Computed values

Within r²SCAN, a Zn atom (bonded to 5 O; 3.54 Å from the defect) at interstitial H (charge +1; as a hydroxyl; nearest metals Zn at 2.4 Å, Zn at 2.5 Å, Zn at 2.5 Å, Zn at 2.6 Å and Zn at 2.8 Å) in a-Ga-Zn-O (cation ratio Ga:Zn = 1:5) (remark: not checked against measurements; a learned potential made the glass; includes a lasting rearrangement of the glass; without the cell's charged background, about 0.2 eV higher per unit of positive charge; with the core hole its sign may differ) is found to have an initial-state ΔBE(Zn 1s) vs. the Zn mean in the defect-free film of 0.16 eV and an initial-state Zn 1s core-level shift (CLS) from the same atom's binding energy in the pristine structure of -0.01 eV.